## tetragonal RuRhCo (space group I4mm)
DFT (r2SCAN) results
remark: doubtful
net moment: 0.59 μB per atom

## tetragonal AuCuIn(100) slab (space group I4mm), 8.5 Å thick film
MS-B86bl results
remark: doubtful
density of states within about 0.2 eV of the Fermi level: 0.375 states/eV per atom

## VHfTaC3 (space group P3m1)
rSCAN results
density of states within about 0.4 eV of the Fermi level: 0.299 states/eV per atom

## rhombohedral AgCu6 (space group R-3)
EAM (force field) results
elastic constant C44: 34.40 GPa
Poisson's ratio (Hill average): 0.366
longitudinal speed of sound in a polycrystal: 4.651 km/s
transverse speed of sound in a polycrystal: 2.138 km/s
elastic Debye temperature: 307.3 K

## Sn7Ge2Si7 (space group P2), Ga substituting for Sn (site 4 of 5), 1 in 14
SevenNet-l3i5 (machine-learned potential) results
substitution energy: -0.30 eV

## cubic Sc6In2N (space group Fm-3m), neutral Kr(i), 36-atom supercell, elemental reference states
r2SCAN+D3(BJ)-ATM results
defect formation energy: 6.06 eV

## monoclinic TiMoS4 (space group Cm), sheet, 1-layer slab
r2SCAN+D3(BJ) results
ionization potential: 6.38 eV

## cubic iridium(IV) oxide (IrO2) (space group Pa-3), Se(Ir), sublattice concentration 1/16
DFT (r2SCAN) results
density of states within about 0.4 eV of the Fermi level: 0.568 states/eV per atom